First-principles data

crystal, method, "Mo-Si distance (new bond, first product) [Å]", Mayer bond order between the newly bonded Mo and Si atoms in the first product, net atomic charge of Mo in the first product by Hirshfeld partitioning [e], length of the newly formed Si–F bond in the second product [Å], Mayer bond order between the newly bonded Si and F atoms in the second product, Hirshfeld partial charge q(Si) in the second product [e]
gas-phase conversion of MoOF4 to MoO(SiCl3)F3 via silylation by Si2Cl6 with release of SiCl3F, ωB97X-D3(BJ), 2.54, 0.88, 0.92, 1.58, 1.18, 0.42